Calculated properties

hydrogenated a-C containing 36 atom % H (C96H54 supercell), one Xe atom, at one cell's lowest site, centred 2.79 Å from the nearest atom of the undisturbed glass, closest contact Xe to H 2.85 Å, at rest | r2SCAN+rVV10 (remark: the glass is a bond-switching model) | ω_harm of the guest (highest mode, fixed host): 60 1/cm | harmonic vibrational frequency of the guest's 2nd highest mode with the glass atoms frozen: 50 1/cm | 3rd highest harmonic frequency of the guest (host atoms fixed): 40 1/cm
amorphous phase of Nb2O5, one Ar atom, at one cell's bottleneck, in a ring of 6 Nb and 6 O atoms, centred 1.82 Å from the nearest atom of the undisturbed glass, closest contact Ar to O 2.63 Å, at the transition state | r2SCAN+rVV10 (remark: a learned potential made the glass; bonds of the glass change; the top is approximate, as no saddle converged) | ω_harm of the guest (highest mode, fixed host): 250 1/cm | harmonic vibrational frequency of the guest's 2nd highest mode with the glass atoms frozen: 190 1/cm
amorphous organosilicate dielectric (SiCOH) with a CH2 bridge fraction of 0.25 (model composition Si32C16O48H32), one Cl2 molecule, at one cell's lowest site, centred 3.25 Å from the nearest atom of the undisturbed glass, closest contact Cl to O 2.90 Å, at rest | r2SCAN+rVV10 (remark: the glass is a bond-switching model; for the intact gas, which may also react with the glass) | ω_harm of the guest (highest mode, fixed host): 520 1/cm | harmonic vibrational frequency of the guest's 2nd highest mode with the glass atoms frozen: 90 1/cm | 3rd highest harmonic frequency of the guest (host atoms fixed): 90 1/cm | 4th highest harmonic frequency from the guest-only partial Hessian: 50 1/cm | 5th highest harmonic frequency from the guest-only partial Hessian: 40 1/cm | 6th highest harmonic frequency from the guest-only partial Hessian: 30 1/cm
organosilicate glass (SiCOH) with two methyl groups to three Si (modelled as Si27C18O45H54), one Kr atom, at one cell's lowest site, centred 2.87 Å from the nearest atom of the undisturbed glass, closest contact Kr to H 2.97 Å, at rest | r2SCAN+rVV10 (remark: the glass is a bond-switching model) | ω_harm of the guest (highest mode, fixed host): 50 1/cm | harmonic vibrational frequency of the guest's 2nd highest mode with the glass atoms frozen: 40 1/cm | 3rd highest harmonic frequency of the guest (host atoms fixed): 20 1/cm
amorphous phase of Si4O5N2, one CO molecule, at one cell's lowest site, centred 2.86 Å from the nearest atom of the undisturbed glass, closest contact C to O 2.70 Å, at rest | r2SCAN+rVV10 (remark: a learned potential made the glass; for the intact gas, which may also react with the glass) | ω_harm of the guest (highest mode, fixed host): 2160 1/cm | harmonic vibrational frequency of the guest's 2nd highest mode with the glass atoms frozen: 250 1/cm | 3rd highest harmonic frequency of the guest (host atoms fixed): 160 1/cm | 4th highest harmonic frequency from the guest-only partial Hessian: 150 1/cm | 5th highest harmonic frequency from the guest-only partial Hessian: 110 1/cm | 6th highest harmonic frequency from the guest-only partial Hessian: 70 1/cm
Si28B6P4O75 model of BPSG with three B and two P for every 14 Si, one Xe atom, at one cell's bottleneck, in a ring of 5 Si, 2 B and 7 O atoms, centred 2.01 Å from the nearest atom of the undisturbed glass, closest contact Xe to O 2.71 Å, at the transition state | r2SCAN+rVV10 (remark: the glass is a bond-switching model; bonds of the glass change; counted from a lower form of the glass) | ω_harm of the guest (highest mode, fixed host): 180 1/cm | harmonic vibrational frequency of the guest's 2nd highest mode with the glass atoms frozen: 140 1/cm
hydrogenated a-Si containing 10 atomic percent hydrogen (represented by H12Si108), one H2O molecule, at one cell's bottleneck, in a ring of 10 Si atoms, centred 1.92 Å from the nearest atom of the undisturbed glass, closest contact O to Si 1.86 Å, at the transition state | r2SCAN+rVV10 (remark: a learned potential made the glass; for the intact gas, which may also react with the glass; the gas is partly an ion, which semilocal DFT favours; a lower path may be missing) | 7th highest harmonic frequency from the guest-only partial Hessian: 410 1/cm | 8th highest harmonic frequency from the guest-only partial Hessian: 350 1/cm
fluorosilicate glass (SiOF) with 7% F (modelled as Si36F8O68), one NH3 molecule, at one cell's lowest site, centred 2.38 Å from the nearest atom of the undisturbed glass, closest contact N to Si 2.05 Å, at rest | r2SCAN+rVV10 (remark: the glass is a bond-switching model) | 7th highest harmonic frequency from the guest-only partial Hessian: 780 1/cm | 8th highest harmonic frequency from the guest-only partial Hessian: 750 1/cm | 9th highest harmonic frequency from the guest-only partial Hessian: 340 1/cm | 10th highest harmonic frequency from the guest-only partial Hessian: 280 1/cm | 11th highest harmonic frequency from the guest-only partial Hessian: 250 1/cm | 12th highest harmonic frequency from the guest-only partial Hessian: 190 1/cm
amorphous SiBCN (hydrogen content 8 at.%, cell composition Si28B24N54C8H10), one He atom, at one cell's bottleneck, in a ring of 4 Si, 5 B and 9 N atoms, centred 1.82 Å from the nearest atom of the undisturbed glass, closest contact He to H 1.91 Å, at the transition state | r2SCAN+rVV10 (remark: the glass is a bond-switching model) | ω_harm of the guest (highest mode, fixed host): 330 1/cm | harmonic vibrational frequency of the guest's 2nd highest mode with the glass atoms frozen: 220 1/cm
amorphous phase of MgSiO3, one H2 molecule, at one cell's lowest site, centred 2.36 Å from the nearest atom of the undisturbed glass, closest contact H to O 2.32 Å, at rest | r2SCAN+rVV10 (remark: a learned potential made the glass) | ω_harm of the guest (highest mode, fixed host): 4290 1/cm | harmonic vibrational frequency of the guest's 2nd highest mode with the glass atoms frozen: 740 1/cm | 3rd highest harmonic frequency of the guest (host atoms fixed): 570 1/cm | 4th highest harmonic frequency from the guest-only partial Hessian: 450 1/cm | 5th highest harmonic frequency from the guest-only partial Hessian: 310 1/cm | 6th highest harmonic frequency from the guest-only partial Hessian: 230 1/cm
non-crystalline SiCN hydrogenated to 39 at.% H (cell formula Si36N22C28H54), one CH4 molecule, at one cell's lowest site, centred 2.17 Å from the nearest atom of the undisturbed glass, closest contact H to H 2.11 Å, at rest | r2SCAN+rVV10 (remark: the glass is a bond-switching model) | 13th highest harmonic frequency from the guest-only partial Hessian: 140 1/cm | 14th highest harmonic frequency from the guest-only partial Hessian: 110 1/cm
hydrogenated amorphous silicon carbide (SiC:H) with 42% H (modelled as Si40C44H60), one N2 molecule, at one cell's bottleneck, in a ring of 12 Si and 12 C atoms, centred 1.37 Å from the nearest atom of the undisturbed glass, closest contact N to H 2.19 Å, at the transition state | r2SCAN+rVV10 (remark: the glass is a bond-switching model) | ω_harm of the guest (highest mode, fixed host): 2430 1/cm | harmonic vibrational frequency of the guest's 2nd highest mode with the glass atoms frozen: 310 1/cm | 3rd highest harmonic frequency of the guest (host atoms fixed): 250 1/cm | 4th highest harmonic frequency from the guest-only partial Hessian: 210 1/cm | 5th highest harmonic frequency from the guest-only partial Hessian: 190 1/cm